DFT results

With r²SCAN + transition-state theory with r²SCAN vibrations, we obtain for Ta on Al's site paired with one Al vacancy in Al3Ta (space group I4/mmm) (D022 structure) (remark: this method missed its lab check on diffusion in compounds) a log10 of the defect's own diffusion coefficient in cm²/s at 300 °C (in the basal plane) of -15.9.
With DLPNO-CCSD(T)/CBS//B3LYP-D4 plus ωB97M-V/SMD solvation with no outer waters and a literature proton hydration energy, we obtain for the aqueous half-reaction [SnCl(H2O)5]³⁺ + 2 e⁻ ⇌ [SnCl(H2O)3]⁺ + 2 H2O (remark: the same calculation in ωB97M-V/SMD missed its lab check; the method's mean absolute error on like measurements is 0.29 V) a standard reduction potential vs SHE of 1.11 V.
With rev-vdW-DF2, we obtain for adsorbed CHCHCH on Al/Ni-terminated NiAl(110) a net Bader charge on the adsorbate of -1.63 e, a work function change on adsorption (one adsorbate per 0.94 nm²) of -0.39 eV and a highest harmonic wavenumber of the adsorbate of 2975 cm-1.
Calculations on the removal of one surface atom as SiH4(g) on monolayer H-terminated Si(111) (one H per top Si atom) after uptake of a further 3.5 H atoms per nm² (1.15 nm² cell) with RPBE//r²SCAN+rVV10 (remark: not checked against measurements; a rebuilt layer, which a real surface needn't reach; an upper bound) yield a removal energy (at the easiest site found, with any ligands taken from the surface) of 0.63 eV.